compound & system & method & remark & quadrupole coupling C_Q of ¹⁷O [MHz] & field-gradient asymmetry η \\
\hline
amorphous InGaZnO4 & O atom (bonded to 2 In and 1 Zn; 3.52 Å from the defect) at an O vacancy holding one H (charge -1; as H on metal; the missing O was bonded to 1 In, 1 Ga and 1 Zn; nearest metals In at 1.8 Å, Zn at 1.9 Å, Ga at 2.1 Å, In at 2.7 Å and In at 3.5 Å) & r2SCAN meta-GGA & such values missed their lab check; a learned potential made the glass; it may ionize in a larger cell; metals trap two of the electrons, and in HSE06 such forms are almost never as stable as charge +1 & 4.68 & 0.08 \\